DFT results

gaseous HfCp2(NH2)2, name: diamidobis(cyclopentadienyl)hafnium by ωB97M-V//ωB97X-D3(BJ) (remark: not checked against measurements; more diffuse functions might bind the anion more; the ion is at best metastable) => adiabatic EA -0.69 eV, VDE of the anion 0.09 eV
clean (0001) surface of Co, reaction MoO2Cl2 → MoO2Cl* + Cl* (dissociative adsorption), periodic surface cell, 0.84 nm² by r²SCAN+rVV10 => zero-point energy correction to the adsorption energy before reaction -0.01 eV, change in the product's energy relative to the separated reactants on including ZPE -0.01 eV
gas-phase reaction e + SnCl₃(O₂CH) → SnCl₂(O₂CH) + Cl⁺ + 2e by ωB97M-V//ωB97X-D3(BJ) (remark: not checked against measurements) => thermochemical threshold at 0 K 16.49 eV
amorphous mixed oxide of indium, gallium and zinc in the atomic proportions 2:1:2, O atom (bonded to 2 In and 2 Ga; 2.99 Å from the defect) at an O vacancy (charge 0; the missing O was bonded to 1 In, 1 Ga and 2 Zn; nearest metals Zn at 1.6 Å, Ga at 1.8 Å, Zn at 1.8 Å, In at 2.9 Å and Zn at 3.4 Å) by HSE06 on r²SCAN geometries (remark: such values missed their lab check; a learned potential made the glass) => C_Q(¹⁷O) -1.35 MHz
amorphous In-Ga-Zn oxide (In:Ga:Zn = 1:3:2), Zn atom (bonded to 5 O at 1.93 to 2.38 Å), defect-free, quenched sample 3 by r2SCAN meta-GGA (remark: such values missed their lab check; a learned potential made the glass) => ⁶⁷Zn quadrupole coupling constant (C_Q) 16.9 MHz, η (EFG) 0.17
fluorinated anatase TiO2(101), with 10.3 F per nm², reaction TiCl3* + F* + SiCl4(g) → TiCl4* + SiFCl3(g) at a top Ti atom (originally bonded to 4 O and 2 F), 1.16 nm² cell by r²SCAN+rVV10 (remark: not checked against measurements; a state may be metastable) => ligand uptake energy (negative = exothermic) -0.22 eV
N₂O-adsorbed hydroxylated m-ZrO₂ (1̄11) surface, 4.5 bridging OH groups/nm², adsorbed as the whole molecule, 0.75 per square nanometre by ωB97M-V//r²SCAN+rVV10 (remark: not checked against measurements) => adsorption energy (negative if bound) -0.54 eV
SiH₃(NiPr₂) on clean Ru(0001), adsorbed as the whole molecule, 0.99 per square nanometre by r²SCAN+rVV10 (remark: at best metastable, as a reacted form is lower in r2SCAN+rVV10) => Bader charge on the adsorbate (net, positive for electron loss) 0.05 e, work function shift upon adsorption -0.90 eV
gas-phase reaction SiH2(NHtBu)2 + HF → SiH2F(NHtBu) + tBuNH2 by transition-state theory on r²SCAN-D4//PBE0-D3(BJ) (remark: not checked against measurements; the barrier from the reactants' complex may be much higher) => log10 of the pseudo-first-order rate constant in s⁻¹ at 100 Pa of co-reactant and 200 °C 3.0, log10 of the pseudo-first-order rate constant in s⁻¹ at 100 Pa of co-reactant and 300 °C 2.8, log10 of the pseudo-first-order rate constant in s⁻¹ at 100 Pa of co-reactant and 400 °C 2.7
amorphous mixed oxide of indium, gallium and zinc in the atomic proportions 2:1:1, O atom (bonded to 2 In and 2 Zn; to 1 In and 3 Zn without the defect; 3.00 Å from the defect) at interstitial H (charge -1; as H on metal; nearest metals Zn at 1.6 Å, Zn at 1.7 Å, In at 2.6 Å, Ga at 2.9 Å and Zn at 3.2 Å) by r2SCAN meta-GGA (remark: such values missed their lab check; a learned potential made the glass; usually not the lowest form at this charge; includes a lasting rearrangement of the glass; the sign means little, as η is near 1) => C_Q(¹⁷O) -1.88 MHz, η (EFG) 0.94
fluorinated α-Al2O3(0001), with 15.3 bridging F per nm², recoil ejection of AlF from the surface, kick along the outward normal to the group AlF as a whole with ligands that it shared with its neighbours, which has 3 Al-O, 2 Al-F and 1 F-Al bonds to the surface and whose Al lies 0.84 Å below the highest atom, 1.37 nm² cell at 0 K, one trajectory after a recoil of 7.416 eV by r²SCAN molecular dynamics (remark: may be off, as the trajectory didn't conserve energy well) => vertical displacement of AlF at 154.67 fs 3.51 angstrom
gaseous Ir(O)H2, name: dihydridooxoiridium by ωB97M-V without VV10//ωB97X-D3(BJ) (remark: not checked against measurements) => mean electronic polarisability at zero frequency 6.41 Å³
gas-phase dissociative electron attachment e⁻ + MoCp2Br2 → MoCp2Br + Br⁻ by B2GP-PLYP-D3(BJ)//ωB97X-D3(BJ) (remark: not checked against measurements) => thermochemical threshold at 0 K -0.61 eV
reduced-density amorphous InGaZnO₄ (ρ = 5.53 g cm⁻³), Zn atom (bonded to 4 O at 1.90 to 2.07 Å), defect-free, melt-quenched sample 6 by r²SCAN with semicore states (remark: such values missed their lab check; a learned potential made the glass) => ⁶⁷Zn quadrupole coupling constant (C_Q) -27.3 MHz
Gd/Ta co-doped tetragonal ZrO₂ (P42/nmc) with 12.5% Gd and 12.5% Ta on the cation sites, zero stress, one Zr₂₄Gd₄Ta₄O₆₄ special quasirandom structure (SQS) by DFT (PBEsol) (remark: not checked against measurements) => shortest axis of the pseudocubic unit cell 5.109 angstrom, intermediate axis length of the pseudocubic unit cell 5.123 angstrom, longest pseudocubic lattice parameter 5.184 angstrom
OH-terminated α-cristobalite SiO₂(101), 4.9 single SiOH/nm², reaction O-Hf(C5H5)(NMe2)2* + iPrOH → O-Hf(C5H5)(NMe2)(OiPr)* + HNMe2 (co-reactant's ligand exchange; following O-H* + HfCp(NMe2)3 → O-Hf(C5H5)(NMe2)2* + HNMe2; the grafted Hf is bonded to one O of the surface), periodic surface cell, 1.63 nm² by r²SCAN+rVV10 => transition-state interatomic distance of the H–N bond made in the reaction 1.43 angstrom, transition-state interatomic distance of the Hf–O bond made in the reaction 2.36 angstrom, TS bond length of the O–H bond that is cleaved 1.10 angstrom, TS bond length of the Hf–N bond that is cleaved 2.16 angstrom, lower-bound estimate of the transition structure's imaginary frequency 259 cm-1
gas-phase reaction Ti(NCO)4 → Ti(NCO)3 + NCO by a collision-limit estimate on ωB97M(2)//PBE0-D3(BJ) (remark: not checked against measurements) => upper limit of log10 k∞ (k∞ in s⁻¹) at 200 °C -25.2, upper limit of log10 k∞ (k∞ in s⁻¹) at 300 °C -17.4, upper limit of log10 k∞ (k∞ in s⁻¹) at 400 °C -11.9
NiSi₂, type-B ledge (close-packed, with a triangular microfacet as its riser) on the (111)-oriented surface, fluorite structure, unreconstructed, terrace ending in a whole Si-Ni-Si layer, one layer high, from the vicinal (331) surface with terraces 7.7 Å wide, third lowest-energy edge termination in PBEsol at midway chemical potentials, whose least coordinated atom is Si with 4 neighbours, with 1 more Si atom per period than the crystal and its terraces would have by LDA on rescaled PBEsol geometries (remark: the same calculation in r2SCAN+rVV10 missed its lab check) => step-edge formation energy per repeat (Δμ at the centre of the window between the elemental limits) 1016 meV, step line energy at the midpoint of the chemical potential range bounded by the pure elements 267.8 meV/Å, ledge energy per edge period in equilibrium with a pure nickel reservoir 1361 meV, ledge energy per edge period in equilibrium with a pure silicon reservoir 671 meV
aqueous cleavage of the Zn-O bond of Zn(OH)(H2O)2-OZn(OH)(H2O)2 (a cluster model of an oxide of In, Ga, Zn or Sn, such as IGZO or ITO) by Cl⁻, 3 additional explicit water molecules, 1 M etchant, pathway in which the metal first binds the incoming group by LC-ωPBE-D3(BJ)/SMD//B3LYP-D4 (remark: this method missed its lab check; includes the metal's uptake of water; the metal may hold too few waters; forms with a further bridge, which can be much lower, were left out) => ΔG of the reactant complex vs. separated reactants (25 °C) -4.1 kJ/mol, relative Gibbs energy of TS1 (Zn-Cl formation, 25 °C, separated reactants taken as zero) 9.7 kJ/mol, Gibbs free energy change from the separated reactants to the bond-intact intermediate bearing a new non-water ligand on the metal center at 25 °C -29.7 kJ/mol, G(TS2) − G(separated reactants) for Zn–O bond breaking with H transfer at 25 °C 13.0 kJ/mol, ΔG_PC relative to isolated reactants (T = 25 °C) -18.1 kJ/mol
amorphous mixed oxide of indium, gallium and zinc in the atomic proportions 3:1:2, O atom (bonded to 1 Ga and 2 Zn; 3.28 Å from the defect) at an O vacancy (charge +2; the missing O was bonded to 1 In and 2 Zn; nearest metals Zn at 2.2 Å, In at 2.6 Å, Zn at 2.9 Å, Zn at 3.2 Å and In at 3.2 Å) by r2SCAN meta-GGA (remark: such values missed their lab check; a learned potential made the glass) => C_Q(¹⁷O) -4.90 MHz, η (EFG) 0.82
monoclinic HfO₂ (#14), substitutional Os on the Hf site, μ_tot(q = +3) = 1 μB, μ_tot(q = +2) = 2 μB by DD-r²SCAN (remark: such values missed their lab check) => vertical photoluminescence energy for electron capture at charge +3 4.97 eV
Si₄O₅N₂ layer on Si(001), Si dangling bond (backed by three Si, a model of the Pb1 centre) near the interface, 1.0 Å into the Si from interface 2, total charge +1, reaction: Si-H + H on an anion → bare Si + H2 by HSE06 hybrid DFT (remark: one path at one site in one model; the H2 is bound to the site; this method missed its lab check) => energy of the initial state with respect to a lone neutral dangling bond, a free H₂ molecule and a hole at the Si VBM -0.46 eV, saddle-point energy measured from the separated neutral dangling bond, H₂ in vacuum and a hole at the valence band maximum of silicon 0.09 eV, E_final − [E(isolated DB⁰) + E(H₂, gas) + E(h⁺ at Si VBM)] -0.02 eV
N vacancy in the near-interface region of Si₃N₄ on polar-face Al₀.₂₅Ga₀.₇₅N, amorphous Si₃N₄ on Al₀.₂₅Ga₀.₇₅N(0001̄) (N face), interface no. 2, 2.3 Å from the interface into the Si₃N₄, site with 3 Si nearest neighbours by HISS (remark: one site in one model; a metastable level in HSE06; the glass itself may hold the carrier; the defect moves or rebonds away from this site; not converged with the cell's size; the same calculation in HSE06 missed its lab check) => (-2/-3) charge transition level above the VBM of Al₀.₂₅Ga₀.₇₅N 4.59 eV
beta-Si₃N₄, substitutional Se on the N site, at the 2c position, 3 × Si at ⟨d⟩ = 1.73 Å, Δμ = 0 for every species exchanged, relative to its elemental phase by r²SCAN with HSE06 band edges (remark: not converged with the cell's size; not checked against measurements) => defect formation enthalpy with the Fermi energy at midgap 6.00 eV, most stable charge state with the Fermi level at midgap 1 e
gas-phase dissociative ionization e⁻ + In(acac) → In⁺ + acac + 2 e⁻, acac: acetylacetonato by B2GP-PLYP-D3(BJ)//ωB97X-D3(BJ) (remark: not checked against measurements) => thermochemical threshold at 0 K 9.77 eV
cation-codoped polar orthorhombic ZrO₂ containing Sr (3.12% of cation sites) and W (3.12% of cation sites), fully relaxed, one Zr₃₀SrWO₆₄ special quasirandom structure (SQS), single-domain, x_1 along the long axis and x_3 along P, with P referenced to fluorite by DFT (PBEsol) (remark: not checked against measurements) => elastic stiffness constant C44 78 GPa, elastic stiffness constant C55 77 GPa, elastic stiffness constant C66 113 GPa
W₂B (#140), relaxed using the r2SCAN functional by HSE06 + Boltzmann transport with a constant mean free path (remark: not checked against measurements; the lattice has imaginary phonons at 295 K in one or more functionals) => transverse ordinary magnetoresistance Δρ/ρ_0 (three-axis mean, B × mean free path = 100 T·nm) 1.6 %, transverse ordinary magnetoresistance Δρ/ρ_0 (three-axis mean, B × mean free path = 1000 T·nm) 38 %, ordinary (orbital) longitudinal magnetoresistance averaged over three axes at a field–mean-free-path product of 100 T nm 0.50 %, ordinary (orbital) longitudinal magnetoresistance averaged over three axes at a field–mean-free-path product of 1000 T nm 12 %
clean (111) surface of platinum, surface Pt atom (bonded to 9 Pt, and to N of the adsorbate; 0.2 Å above the adsorbate-free surface's top heavy atom; one of 2 alike) beside the adsorbed product of the step SiMe3(NMe2) → SiMe3* + NMe2*, areal coverage of 0.94 per square nanometer by PBEsol ΔSCF on r²SCAN+rVV10 geometries (remark: its lab check passed, but had no case like this; the program warned about the relaxation's electronic state; the product may have lower forms) => Pt 4f7/2 binding energy (referenced to the Fermi level, calibrated to one measured line) 71.27 eV, ΔBE(Pt 4f7/2) vs. the substrate peak 0.21 eV
charge-compensated Yb-doped tetragonal ZrO₂ (P42/nmc) with Yb on 12.5% of cation sites and vacancies on 3.12% of O sites, zero stress, one Zr₂₈Yb₄O₆₂ special quasirandom structure (SQS) by HSE06 hybrid DFT (remark: not checked against measurements) => mean electronic dielectric constant 4.60
the gas-phase protolysis SiH2Cl2 + CH3CH(CH3)OH → SiHCl2OCH(CH3)2 + H2 by transition-state theory with Eckart tunneling on ωB97M-V//ωB97X-D3(BJ) (remark: this method missed its lab check on rates) => log10(k_∞/k_coll) at 100 °C -19.9, log10(k_∞/k_coll) at 200 °C -17.1, log10(k_∞/k_coll) at 300 °C -15.3, log10(k_∞/k_coll) at 400 °C -13.9
Si-terminated C49-TiSi₂(021) (lattice parameters a < c < b) covered with atomic nitrogen, cell cross-section 1.36 nm^2 by rev-vdW-DF2 (remark: not checked against measurements; the surface itself rearranges; at best metastable in rev-vdW-DF2; may be far too high, as forms that rebuild the surface were set aside) => average formation energy per adsorbate with respect to N₂ gas, 16.2 adsorbates/nm² -0.92 eV
pristine Si₀.₅Ge₀.₅(100) with tilted dimers in a p(2×2) arrangement, Ge2H6 adsorbed, simulation cell cross-section 1.22 nm² by r²SCAN+rVV10 (remark: not checked against measurements; one random arrangement of the alloy) => adsorption energy of the intact molecule, negative when bound -0.71 eV